{"formula": "rhombohedral InAlGa₂O₆", "sg": "R3", "xc": "r2SCAN meta-GGA", "volume [Å³ per atom]": 10.1}
{"formula": "monoclinic MgV₂O₆", "sg": "C2/m", "case": "neutral Mg-on-vanadium antisite defect (Mg_V), relative to the pure elements, supercell of 27 atoms", "xc": "BLYP", "remark": "doubtful: it includes the strain energy of another functional's geometry", "defect formation energy [eV]": 6.68}
{"formula": "SiO₂", "case": "slab model of the (0001) surface, approx. thickness 9 Å, Se instead of the outermost O", "xc": "DFT (PBE)", "electron affinity [eV]": 4.01}
{"formula": "rhombohedral ordered PbS₀.₅Se₀.₅", "sg": "R-3m", "case": "substitutional Bi on the S site (Bi_S), substituted fraction x = 1/7", "xc": "PET-OMAD-S (machine-learned potential)", "substitution energy [eV]": 1.86}
{"formula": "tetragonal ordered Hf₀.₅Zr₀.₅N", "sg": "P4/mmm", "case": "substitutional Mo on the Zr site (Mo_Zr), substituted fraction x = 1/8", "xc": "DFT (PBE)", "density of states within about 0.4 eV of the Fermi level [states/eV per atom]": 0.322}
{"formula": "WC-type VN", "sg": "P-6m2", "measured": "VN (face centred cubic, Fm-3m): formation enthalpy -218 kJ/mol, or -1.13 eV/atom", "xc": "DFT-LDA", "energy of formation [eV per atom]": -1.69}
{"formula": "monoclinic SnGe₂SiO₈", "sg": "P2", "xc": "DFT (PBE)", "volume [Å³ per atom]": 9.8}
{"formula": "orthorhombic TaAl (010)", "sg": "Cmmm", "case": "d_slab = 10.5 Å", "xc": "DFT (PBEsol)", "work function [eV]": 4.18}
{"formula": "alumotantite (AlTaO₄)", "xc": "DFT (PBE)", "remark": "doubtful: it includes the strain energy of another functional's geometry", "energy of formation [eV per atom]": -2.95}
{"formula": "rhombohedral Ti₂CN (10-10)", "sg": "R-3m", "case": "d_slab = 5.2 Å", "xc": "r²SCAN+rVV10", "work function [eV]": 4.12}
{"formula": "orthorhombic SnSi₂Ge₃", "sg": "Cmc2₁", "xc": "DFT (PBEsol)", "bulk modulus [GPa]": 71}
{"formula": "Ti2C", "sg": "R-3m", "xc": "PET-OMAD-S (machine-learned potential)", "energy of formation [eV per atom]": -0.72}
{"formula": "α-LiGaO₂ (11-20)", "case": "d_slab = 8.7 Å", "xc": "DFT (PBEsol)", "ionization potential [eV]": 5.99}
{"formula": "hexagonal La₂Sn (10-10)", "sg": "P6₃/mmc", "case": "d_slab = 19.7 Å", "xc": "DFT (PBE)", "surface energy [J/m²]": 0.78}
{"formula": "SrGa2Al2", "sg": "Imm2", "case": "neutral Ga vacancy (5-fold site), 25-atom cell", "xc": "DFT (PBEsol)", "density of states within about 0.4 eV of the Fermi level [states/eV per atom]": 0.328}
{"formula": "hexagonal TaSiC₂ (11-20)", "sg": "P6₃mc", "case": "d_slab = 4.8 Å", "xc": "DFT (PBEsol)", "density of states within about 0.2 eV of the Fermi level [states/eV per atom]": 0.311}